First-principles data

1. SeS2 [C2], at 2 GPa: PBE+D3(BJ) (remark: doubtful) mh* (harmonic average over directions) 0.411 m_0